Calculated properties

Heusler Ni₂ZrAl | r²SCAN | plasma frequency 4.57 eV | rms Fermi velocity 3.80 ×10⁵ m/s | resistivity times mean free path 9.42 ×10⁻¹⁶ Ω m²
CsU(AsO₄)₂ (space group P3̄m1) | r2SCAN+U | volume 20.5 Å³/atom
BaSrOTe (space group Cmcm) | r2SCAN+rVV10 | quadrupole coupling size (Sr) 138 MHz | highest NQR line (Sr) 23.0 MHz | field gradient Vzz (O) -0.74 ×10²¹ V/m² | field gradient's asymmetry (O) 0.53 | quadrupole coupling size (O) 0.457 MHz | highest NQR line (O) 0.131 MHz
CaIr₄B₄ (space group P4₂/nmc) | r²SCAN | mean Bader basin volume (Ca) 11.3 Å³ | mean Bader basin volume (Ir) 16.7 Å³ | mean Bader basin volume (B) 7.2 Å³
Ba3Pd4In4 (space group Immm) | r²SCAN | interband ε2 (3 eV) 13 | interband ε2 (5 eV) 4.2
PbSn₂Po₃ (space group Immm) | r2SCAN+rVV10 | plasmonic quality −ε1/ε2 at 633 nm 0.81 | sunlight absorbed by an opaque piece 24 % | daylight through a 10 nm film 10 % | width of hyperbolic range 0.00 eV | mean interband ε2 from 800 to 2500 nm 65
La₂PdGa (space group Amm2) | r²SCAN | nearest neighbours (Pd–Ga) 2.78 Å | nearest neighbours (La–Ga) 3.17 Å | nearest neighbours (La–Pd) 3.17 Å
Ba2UF8 (space group I4/mmm) | r2SCAN+U | magnetic moment 0.18 μB/atom
GaAlSe3 (space group Cmc21) | r2SCAN+rVV10 | mean Bader basin volume (Ga) 14.2 Å³ | mean Bader basin volume (Al) 5.8 Å³ | mean Bader basin volume (Se) 31.5 Å³
MgZr₅N₆ (space group C2/m) | r²SCAN | reflectance (450 nm) 16 % | reflectance (550 nm) 74 % | reflectance (633 nm) 82 % | reflectance (650 nm) 83 %
La₂NiRh (space group Fm3̄m) | r²SCAN | nearest neighbours (La–Ni) 3.08 Å | nearest neighbours (La–Rh) 3.08 Å
Nb₂Pd₈As (space group Immm) | r²SCAN | interband ε2 (0.5 eV) 53 | interband ε2 (0.75 eV) 43 | interband ε2 (1 eV) 26 | interband ε2 (1.25 eV) 23 | interband ε2 (1.5 eV) 23 | interband ε2 (2 eV) 34
Ca₄Ta₂O₉ (space group Pbcn) | r²SCAN | cohesive energy with spin-orbit coupling 6.55 eV/atom
NaAg2AcF8 (space group I422) | r²SCAN | distance to the next valence band of its spin 0.00 eV
RbLaCl4 (space group Pnma) | r2SCAN+rVV10 | band centre from the valence band top (filled shells, Cl 3p) -1.36 eV
InGa14Al (space group Amm2) | r²SCAN | resistivity times mean free path along worst axis 7.80 ×10⁻¹⁶ Ω m²